Simulation summary

intermetallic PtPd2Cu9 (P4/mmm) was studied in r²SCAN, where its lattice constant a equals 3.675 Å and its lattice constant c equals 11.04 Å.